DFT results

Calculations on Li2CrO3 (Immm) with r2SCAN+U yield a ρ_calc of 3.91 g/cm³, an E_compound − E_competing phases of 61 meV per atom and a total DOS at the Fermi energy of 0.27 per eV per atom. With r2SCAN, we obtain for monoclinic NaSbS2 (C2/c) a ρ_calc of 3.53 g/cm³. Experimentally, NaSbS2 (β, NaCl type, high-temperature modification, Fm-3m) has a density of 3.54 g/cm³ (directly measured, not X-ray density). Calculations on Cs2Nb3Tc3S6 (Pm) with r2SCAN+rVV10 yield a ρ_calc of 5.16 g/cm³ and a cohesive energy Ec of 5.39 eV atom⁻¹. Calculations on CaBe(CO3)2 (C2) with r2SCAN yield a ρ_calc of 2.22 g/cm³ and a cohesive energy Ec of 6.03 eV atom⁻¹. Calculations on Cs2NiP2 (Cmcm) with r2SCAN+rVV10 yield a ρ_calc of 4.41 g/cm³, an E_compound − E_competing phases of -39 meV per atom and a cohesive energy Ec of 3.32 eV atom⁻¹. With r2SCAN+rVV10, we obtain for CsSnCl3 (Pnma) (non-spin-polarized) a ρ_calc of 3.56 g/cm³ and a cohesive energy Ec of 3.34 eV atom⁻¹. In the lab, CsSnCl3 (monoclinic, P21/c) shows a density of 3.45 g/cm³ (single crystal, directly measured density). Calculations on Li2PbO3 (C2/m) with r2SCAN yield a ρ_calc of 6.88 g/cm³, an E_compound − E_competing phases of 9 meV per atom and a cohesive energy Ec of 3.99 eV atom⁻¹. Calculations on Si2O3Cl2 (R-3) with r2SCAN+D4 yield a ρ_calc of 2.12 g/cm³ and an E_compound − E_competing phases of 33 meV per atom. Calculations on LaBiF6 (P-6m2) with r2SCAN yield a ρ_calc of 7.20 g/cm³, an E_compound − E_competing phases of 34 meV per atom and a cohesive energy Ec of 4.96 eV atom⁻¹. With r2SCAN+rVV10, we obtain for NaZn2InSe4 (R-3m) a ρ_calc of 5.23 g/cm³, an E_compound − E_competing phases of 27 meV per atom and a cohesive energy Ec of 3.14 eV atom⁻¹. Calculations on CrWO3 (R-3) with r2SCAN+U yield a ρ_calc of 9.26 g/cm³. Calculations on YTiB4 (Immm) with r2SCAN yield a ρ_calc of 4.81 g/cm³, an E_compound − E_competing phases of 138 meV per atom, a cohesive energy Ec of 6.33 eV atom⁻¹ and a total DOS at the Fermi energy of 0.24 per eV per atom. Calculations on ZrSiSe (P4/nmm) with r2SCAN yield a ρ_calc of 5.84 g/cm³, an E_compound − E_competing phases of -87 meV per atom, a cohesive energy Ec of 5.50 eV atom⁻¹ and a total DOS at the Fermi energy of 0.08 per eV per atom. When it is measured, the density is 5.98 g/cm³ (tetragonal, X-ray density). With r2SCAN, we obtain for ordered BaRh2As1.5P0.5 (P4mm) a ρ_calc of 7.45 g/cm³, an E_compound − E_competing phases of 2 meV per atom, a cohesive energy Ec of 4.76 eV atom⁻¹ and a total DOS at the Fermi energy of 0.66 per eV per atom. With r2SCAN, we obtain for CaSiN2 (P212121) a ρ_calc of 3.24 g/cm³, an E_compound − E_competing phases of -68 meV per atom and a cohesive energy Ec of 5.53 eV atom⁻¹. Calculations on NiTcO3 (P-31c) with r2SCAN+U yield a ρ_calc of 6.58 g/cm³ and an E_compound − E_competing phases of 79 meV per atom.